DFT results

When F at a vacancy of Cu near Cu on Al's site in CuAl in C2/m (in place of one Al atom on the 2d site, with β = 125°) is calculated with r²SCAN (remark: another form has nearly the same energy), the distance of the F defect from the nearest ideal Cu lattice position is 1.54 Å.